Calculated properties

r2SCAN+rVV10 predicts that a (113) slab of UP2S7 (Fddd, orthorhombic) (terminated by half a layer of S, with S, half a layer of S and PS beneath) has a local moment on the uranium atoms nearest the surface of 0.04 μ_B.